Sr2Ag2BiAs in Pmmn, orthorhombic / a learned potential, on a structure that the potential relaxed and DFT didn't / volume after relaxation with a machine-learning interatomic potential instead of DFT: 26.62 Å3/atom / MLIP formation energy (MLIP-relaxed structure, no DFT relaxation): -0.762 eV atom⁻¹ / ΔE_MLIP vs. competing phases (MLIP-relaxed, not DFT-relaxed): 15 meV per atom
Sc3In2N5 in P4/nmm, tetragonal / DFT (r2SCAN) / density ρ: 6.07 g/cm³ / energy relative to the most stable decomposition products: 78 meV per atom / cohesive energy of the solid: 5.35 eV atom⁻¹
gamma-NaAlO2 / r²SCAN+rVV10 / E_form: -2.84 eV atom⁻¹; vs experiment: NaAlO2 (Pna21): formation enthalpy = -273 kcal/mol, or -2.96 eV/atom (298 K)
VCr2AlC2 in P63/mmc, hexagonal / DFT (r2SCAN) / bulk modulus K: 163 GPa
In2TeSe5 in P-1, triclinic / r²SCAN+rVV10 / density ρ: 5.46 g/cm³ / energy relative to the most stable decomposition products: 25 meV per atom / cohesive energy of the solid: 3.07 eV atom⁻¹
HfMnAl in Imma, orthorhombic / DFT (r2SCAN) / average volume per atom: 16.6 Å3/atom
LaYIrO5 in P21, monoclinic / r²SCAN+rVV10 / E_form: -2.73 eV atom⁻¹
LiFeS2 in R3m, rhombohedral / r²SCANh / average volume per atom: 20.0 Å3/atom
LaZr3N5 in R3m / DFT (r2SCAN) / density ρ: 6.58 g/cm³ / energy relative to the most stable decomposition products: 122 meV per atom / cohesive energy of the solid: 6.68 eV atom⁻¹
Mo2Be17 in R-3m, rhombohedral / the RPA on the volume (on r²SCAN's orbitals) / V_0 (RPA): 8.51 Å3/atom
La6Cu5GaAl18 in P4mm, tetragonal / DFT (r2SCAN) / bulk modulus K: 84 GPa
Hf3Ti2Co2Pd13 in P4/mmm, tetragonal / DFT (r2SCAN) / average volume per atom: 15.0 Å3/atom